With r2SCAN+U, we obtain for bartelkeite (PbFeGe3O7(OH)2·H2O) an elastic constant (C46) of 1.6 GPa.
Calculations on RbBF4 (space group Pnma, No. 62) with r²SCAN yield an elastic constant (C11) of 33.1 GPa, an elastic constant (C12) of 21.1 GPa, an elastic constant (C13) of 9.7 GPa, an elastic constant (C22) of 28.1 GPa, an elastic constant (C23) of 11.2 GPa and an elastic constant (C33) of 37.2 GPa.
Calculations on Ir5InAl4 (space group P4/mmm, No. 123) with r²SCAN yield an elastic constant (C11) of 412 GPa, an elastic constant (C12) of 132 GPa, an elastic constant (C13) of 168 GPa, an elastic constant (C33) of 343 GPa, an elastic constant (C44) of 105 GPa and an elastic constant (C66) of 121 GPa.
With r²SCAN, we obtain for Ba2Zn2As2O (space group P63/mmc) an elastic constant (C11) of 110 GPa, an elastic constant (C12) of 49.0 GPa, an elastic constant (C13) of 30.7 GPa, an elastic constant (C33) of 96.0 GPa and an elastic constant (C44) of 43.8 GPa.